Compound; Symmetry; System; Theory; Remark; Result
Sr/Zr co-substituted wurtzite GaN with cation-site fractions of 8.33% Sr and 8.33% Zr; -; stress-free, one quasi-random Ga40Sr4Zr4N48 cell; r2SCAN+rVV10; not checked against measurements; stiffened longitudinal acoustic velocity along c 7.15 km s⁻¹
thermal ALD cycle [RhCl(CO)₂]2/purge/(CH₃)₃CNH₂/purge for Rh growth on Rh(111); -; doses: 10 Pa for 2 s then 100 Pa for 10 s, with 5 s purges; a mean-field microkinetic model on optB88-vdW//rev-vdW-DF2 (worse than guessing on published processes); "this model missed its lab check; the model has no sink for the precursor's carbon, so any that stays limits growth; unlimited, CVD-like growth from an endless supply of gas, with solid C favoured"; net Rh deposition per ALD cycle at 400 °C 74 atoms/nm²
AlN; -; substitutional Pt on the Al site, net spin 1 μB at charge +2 and 2 μB at charge +1; DD-r2SCAN; -; "configuration coordinate displacement ΔQ for the +2/+1 transition 1.42 amu^½ Å; maximum atomic displacement between charge states +2 and +1 0.12 Å"
CHOH adsorbed on Mo(110) precovered with 1.1 PhMe per nm²; -; 1.75 nm² cell; RPBE//rev-vdW-DF2; the same calculation in rev-vdW-DF2 missed its lab check on clean surfaces; formation energy taking CH₄(g), H₂O(g) and H₂(g) as reference states 1.86 eV
bare β-Ga2O3(010); -; etch step SF4(g) → F (on 2 Ga) + SF3 (on 1 O) (SF4 breaking its S-F bond), 1.37 nm² cell; r2SCAN+rVV10; "not checked against measurements; no saddle was found; the barrier from the intact adsorbed state is unknown; the surface is metastable, as it has a lower form"; energy barrier measured from the path's initial state 0.00 eV
pristine (0001) surface of hexagonal La₂O₃; -; ordered monolayer of the carboxylic acid C7H6O2 (R-COOH → RCOO* + H*, R = phenyl, H* on a surface anion); BEEF-vdW on rev-vdW-DF2 geometries; "this kind of calculation missed its lab check; at one density or more, includes a rearrangement of the surface"; most stable coverage by energy per molecule (among 2.99, 3.74 and 4.99) 2.99 molecules/nm²
amorphous hydrogenated silicon-rich nitride (SiN:H) with 13 atomic percent hydrogen (simulation cell Si₅₂N₅₆H₁₆); -; reaction Si-N + HCl → Si-Cl + H-N of one molecule with one Si-N bond, at one 1.76 Å bond picked for a low product, with the attacked Si bonded to 1 H, 2 N and 1 Si, and the leaving N to 3 Si at angles of 119° and 125° to the bond; r2SCAN on r2SCAN+rVV10 geometries; "not checked against measurements; the glass is a bond-switching model"; energy of the pre-reaction complex relative to the gas-phase molecule and the bare glass -0.07 eV
isolated Al_ad on Au(111) (biaxial tension, ε = 1.5%); -; -; transition-state theory on r2SCAN+rVV10; "not checked against measurements; the adatom is metastable, as it's lower once it enters or rearranges the surface; only a scale, as the barrier is under 3 kT"; "jump rate per path along the easiest diffusion direction at 100 °C 3e+11 s⁻¹; jump rate per path along the easiest diffusion direction at 250 °C 6.8e+11 s⁻¹; jump rate per path along the easiest diffusion direction at 400 °C 1.1e+12 s⁻¹"
cyclo[C(CH3)CH2CH2CH2CH] adsorbed on Al-terminated D023-ZrAl3(110); -; -; rev-vdW-DF2; this method missed its lab check on binding energies; "ΔG of adsorption at 200 °C and a pressure of 10 Pa, harmonic adsorbate model 0.46 eV; ΔG of adsorption at 300 °C and a pressure of 10 Pa, harmonic adsorbate model 0.74 eV; ΔG of adsorption at 400 °C and a pressure of 10 Pa, harmonic adsorbate model 1.01 eV"
α-cristobalite SiO2(101) with 4.9 single silanols per nm², then modified (added HCl: 4.9 per nm²); -; recoil ejection of HCl from the surface, kick along the outward normal to the group HCl as a whole, which has no covalent bonds to the surface and whose H lies 0.34 Å below the highest atom, 1.63 nm² cell at 0 K; PBEsol on r2SCAN geometries; not checked against measurements; single-point removal energy of neutral HCl with no geometry optimization 0.69 eV
pristine iridium (111) substrate; -; "C atom (bonded to H, 2 C and Ru; one of 7 alike) of intact adsorbed Ru(EtCp)2, coverage 0.98 per nm²"; RPBE ΔSCF on r2SCAN+rVV10 geometries; "not checked against measurements; partly dissociated, with a bond stretched by over 18%; at best metastable, as a reacted form is lower"; core-level C 1s binding-energy shift (relative to C bonded to H, 2 C and Ru in gaseous Ru(EtCp)2, a mean over 7 such atoms, after adding the adsorbate-free surface's work function) 0.29 eV
H/Si(110) (initially one H atop each surface Si) with 3.2 × 10¹⁴ cm⁻² of added HCl; -; recoil ejection of H from the surface, kick along the outward normal to the H atom, which has 1 H-Si bond to the surface and lies 0.97 Å below the highest atom, 1.25 nm² cell at 0 K; r²SCAN; on a coarse k-mesh that may miss the band edges; calculated bandgap (Eg) of the slab model before recoil momentum is imparted 2.14 eV
Mo at the Σ9 symmetric tilt GB in bcc W with boundary plane (114) and tilt axis [1-10]; -; substituting for W, 1.17 solute atoms per nm²; PBEsol + Landauer transport; "the same calculation in r2SCAN missed its lab check on pure metals' clean boundaries; may not be converged"; "impurity-induced excess boundary resistance (resistance × area) 0 fΩ m²; areal resistance 1.22 fΩ m²; electron reflection coefficient R (mean) 53.8 %; Landauer–Büttiker conductance per unit area 0.4401 ×10¹⁵ S/m²"
Pb; Fm-3m; cleavage on the (111) plane, cut between atomic planes 2.88 Å apart; r²SCAN; -; "cleavage stress σ at an opening of 0.15 Å (unrelaxed) 2.10 GPa; cleavage stress σ at an opening of 0.3 Å (unrelaxed) 3.05 GPa; cleavage stress σ at an opening of 0.45 Å (unrelaxed) 3.66 GPa; cleavage stress σ at an opening of 0.6 Å (unrelaxed) 3.91 GPa; cleavage stress σ at an opening of 0.65 Å (unrelaxed) 3.95 GPa; cleavage stress σ at an opening of 0.8 Å (unrelaxed) 3.81 GPa"
α-Ga₂O₃ (R-3c) with Zr/(Zr+Ga) = 3.12% (1.3×10²¹ cm⁻³); -; periodic array of neutral dopants, at the undoped r2SCAN lattice, no spin-orbit coupling; HSE06 on r2SCAN geometries; not checked against measurements; "no. of mobile electrons per dopant atom 1; calculated forbidden energy gap of the dopant-free host 4.616 eV"
a P vacancy with added H near the interface of Al2O3 on In-terminated InP(001); -; 2.0 Å into the InP from interface 1, the upper cation-terminated (001) face of InP against Al2O3; HISS; "one site in one model; includes a wider rearrangement of the stack; the passivant doesn't stay bonded at the defect; its depth differs with its charge; not checked against measurements"; passivation energy ΔE_pass w.r.t. molecular H₂ at EF − E_VBM = Eg/2 in InP (< 0 if exothermic) 0.28 eV